phonons at Γ and the response to a field (r2SCAN+rVV10) predicts that hexagonal ordered W₀.₈₇₅Mo₀.₁₂₅Se₂ (P6̄m2, no. 187) has a relative permittivity εr (static, AMSET input) of 12.0 and an effective polar optical phonon energy of 34 meV.
an independent-particle absorption spectrum (r2SCAN, shifted to HSE06's gap) gives Ga₃In₂Y₃O₁₂ garnet a refractive index n at 589 nm (below the direct band gap) of 1.93, a calculated absorption onset relative to the band gap of 0.38 eV, a birefringence at a wavelength of 589 nm of 0.000 and a refractive index n (λ = 589 nm) of 1.931.
rev-vdW-DF2 predicts that joséite-B (Bi₄Te₂S) has a magnetic moment of 0.00 μB per atom.
DFT-r2SCAN predicts that CuInSnSe4 (I-4) has a cell volume per atom of 27.1 Å3/atom.
r2SCAN+U predicts that monoclinic Ti₂Cr₄O₉ (Cc, no. 9) has a formation energy of -2.61 eV atom⁻¹.
DFT-r2SCAN gives monoclinic V₃Sc₂Si₄ (302̄) (P2₁/c, no. 14) a surface formation energy of 2.16 J m-2.
DFT-r2SCAN predicts that orthorhombic GaSr₂N (Pnma, no. 62) has a formation energy of -0.65 eV atom⁻¹.
DFT-r2SCAN predicts that tetragonal Ir₂Ti₂Pr (I4/mmm, no. 139) has an ω_max(Γ) without LO-TO splitting of 285 1/cm, a lowest optical phonon frequency of 95 1/cm and an RMS phonon frequency of 174 1/cm.
DFT-r2SCAN predicts that tetragonal ordered ZrIn₀.₈Al₀.₂ (310) (P4/m, no. 83) has an E_vac − EF of 3.88 eV.
r2SCAN, from the Fermi surface gives hexagonal InCd₂Pd (P6₃/mmc, no. 194) a ⟨ħω_p⟩ of 6.39 eV.
DFT-PBEsol predicts that the (3-1-21) surface of Cs8NaAu6 (R-3) (remark: perhaps lowered by a distortion) has a surface formation energy of 0.14 J m-2.
r2SCAN+DMFT at 600 K gives spinel Ti₂LiO₄ (Fd3̄m, no. 227) (double counting: following, kelvin: 600) a proportion of states on the magnetic ions at the poorer edge of the DMFT band gap, defined as 0 if the gap is absent or set by a broad band of 0.00 %.